Simulation summary

According to ωB97M-V/SMD//B3LYP-D4, the aqueous cleavage of the Hf-O bond of HfF₃-OSi(OH)₃ (a cluster model of a silicate of Hf) by water (3 further explicit waters, in pure water, hydrolysis) (remark: this method missed its lab check; the change with temperature is unreliable; the metal has fewer neighbors than in many solids, so may react far more easily than its film; the metal may hold too few waters; ωB97M-V's barriers on metals are below measured ones; forms with a further bridge, which can be much lower, were left out) has a ΔG‡(80 °C, largest rise from reactants or any earlier minimum) of 59.1 kJ mol⁻¹, a log10 of the reaction rate per bond in 1/s from the Eyring equation for pure water at 80 °C of 4.1, a ΔG‡(160 °C, largest rise from reactants or any earlier minimum) of 60.3 kJ mol⁻¹ and a log10 of the reaction rate per bond in 1/s from the Eyring equation for pure water at 160 °C of 5.7.

At the r²SCAN+rVV10 with PBEsol's Born charges and ε∞ level, perovskite-structured BaZrO₃ with 1 vacancy on the Zr sublattice and 2 on the O sublattice per 8 f.u. (lowest arrangement found, stress-free, space group Pm, pseudocubic axes a ≤ b ≤ c, single domain at 0 K and fixed strain) (remark: this method missed its lab check; the cell is polar, so this may be a frozen ferroelectric's response) shows a minimum principal static relative permittivity of 32.9, an intermediate principal static dielectric constant of 38.2 and a static dielectric constant κ along the highest-permittivity principal axis of 49.7.

According to r²SCAN+rVV10, the band of the wag of PH2 bonded to Ge (one mode per cell) at the reacting site after the step PH3(g) → PH2* + H* (at the two atoms of one dimer (bare Ge and bare Ge)) on clean, 2×1-reconstructed (001) face of germanium (2.6 nm² cell) (remark: not checked against measurements; the product may have lower forms) has an IIR per cell (E ⊥ surface) of 1.1 km/mol.

At the HSE06 at r²SCAN's lattice level, the (Ti_Hf + Hᵢ) complex in hafnium zirconium oxide (HfZrO₄) [Pc] (polar orthorhombic phase, Hf and Zr in alternate (001) planes, charge -3, C1 symmetry, local vibrational mode: the 2nd highest of 3) shows a harmonic wavenumber of 1372 cm⁻¹.

According to HISS + one-dimensional multiphonon theory with HSE06 coupling, the (B_Ga + Li_Ga) complex in gallium nitride (GaN) (net spin 1 μB at charge -1 and 0 μB at charge -2) (remark: depends on where the coupling is taken; such values missed their lab check badly, and real capture can be far faster) has a σn(T = 300 K) for direct multiphonon capture of an electron at a defect of charge -1 of 1e-24 cm².

According to r²SCAN+rVV10 on r²SCAN geometries, an interstitial Ca atom in Si-rich hydrogenated amorphous silicon nitride (a-SiN:H) containing 13 at.% H (Fermi level at mid-gap) (remark: not checked against measurements; the glass is a bond-switching model; no lower charge was tried) has a charge state with the lowest formation energy of 0.00 e.

According to HSE06 on r²SCAN geometries, an O atom (bonded to 1 Ga and 2 Zn at 1.83 to 1.96 Å) in non-crystalline Ga-Zn oxide of metal composition Ga:Zn = 1:5 (defect-free, quenched sample 5) (remark: such values missed their lab check; a learned potential made the glass) has a ¹⁷O quadrupolar coupling constant C_Q of 4.86 MHz.

According to r²SCAN-D4/SMD//B3LYP-D4, aqueous HF/H₃O⁺ cleavage of the Ge–Ge bond in Ge(OH)₃–GeH₃, a cluster model for germanium (3 further explicit waters, etchant at 1 mol/L, its parts already together, associative path) (remark: this method missed its lab check; in ωB97M-V/SMD it lies below a neighboring minimum, so is no barrier from that side) has a ΔG(TS3, H transfer) vs. separated reactants at 25 °C of 157.5 kJ mol⁻¹.

According to rev-vdW-DF2, CH₂C/D0_23-ZrAl₃(110) (Al-terminated) (remark: this method missed its lab check) has a formation energy relative to CH₄(g) and H₂(g) of 2.23 eV.

According to PBEsol on HSE06 geometries, the (Ga_Si + Ti_Si) complex in 4H-SiC (4H polytype, charge 0, spin 1/2, on the hexagonal site of Si and the quasi-cubic site of Si, about Cs symmetry, nucleus: Si with 4 C at 1.86 to 1.89 Å, 1.86 Å from the atom with the most spin, mean of 2 alike) (remark: probably depends on the cell's size; the isotropic part lacks core polarization) has an isotropic hyperfine interaction with the ²⁹Si nucleus of 5.49 MHz and a b(²⁹Si) (A∥ = a + 2b) of 0.16 MHz.

According to RPBE ΔSCF on r²SCAN+rVV10 geometries, a C atom (bonded to 2 H and 2 C; one of 2 alike) of intact adsorbed BuOH on uncovered (111) face of copper (coverage 1.14 per nm²) (remark: not checked against measurements; the hole is probably overscreened in this small cell) has a core-level C 1s binding-energy shift (relative to C bonded to 2 H and 2 C in gaseous BuOH, a mean over 2 such atoms, after adding the adsorbate-free surface's work function) of -0.93 eV.

According to r²SCAN+rVV10, one Ne atom in glassy Ga₂O₃ (at one cell's lowest site, centred 2.72 Å from the nearest atom of the undisturbed glass, closest contact Ne to O 2.78 Å, at rest) (remark: a learned potential made the glass) has a Bader topological charge of Ne of -0.03 e, a greatest distance moved by any atom of the glass of 0.07 Å and a strain energy of the glass network of 0.01 eV.